First-principles data

RPBE at r²SCAN's lattice run on α-quartz silica, Ga_Si-S_O complex, defect charge +1, C1 point symmetry finished: d(S–O) at the defect = 1.671 Å
RPBE at r²SCAN's lattice run on monoclinic HfO2 [P21/c], S on O's site, charge +2, at a 3-fold site of O, C1 symmetry finished: d(S–O) at the defect = 1.741 Å